Computed values

## Sb-substituted 4H-SiC (P63mc, 6.25% of C atoms replaced, dopant density 3.0×10²¹ cm⁻³), neutral dopants periodically arranged on hexagonal sites (4 Si neighbors, symmetry 3m), undoped lattice constants from r2SCAN, SOC omitted
TASK on r2SCAN geometries results
remark: not checked against measurements; another form is close in energy, and other methods may prefer it; the conduction band edge is ill-defined
doping-induced shift of the lowest sublevel of the split conduction band edge (majority spin): -0.360 eV
share of spectral weight held by the lowest level resulting from the splitting of the majority-spin CBM: 15 %
energy change from undoped to doped crystal for the second-lowest majority-spin sublevel of the conduction band minimum: 0.133 eV
spectral weight of the second-lowest level into which the conduction band edge splits (majority spin): 42 %
shift on doping of the third-lowest level into which the conduction band edge splits (majority spin): 0.359 eV
spectral weight of the third-lowest level into which the conduction band edge splits (majority spin): 19 %

## the product complex of the gas-phase ligand exchange Al(C2H5)3 + Si2H6 → AlH(C2H5)2 + CH3CH2SiH2SiH3, singlet
ωB97X-D3(BJ) results
entropy with respect to the infinitely separated reactants (298 K, 1 bar): -164.5 J/(mol K)
Al–Si distance for the extra bond between the two reactants: 3.05 Å
Mayer bond index of the additional Al–Si bond joining the two reactants: 0.14
Al–H distance for the extra bond between the two reactants: 1.95 Å
Mayer bond index of the additional Al–H bond joining the two reactants: 0.20
overall charge on the first reactant's atoms by Hirshfeld (stockholder) partitioning: 0.01 e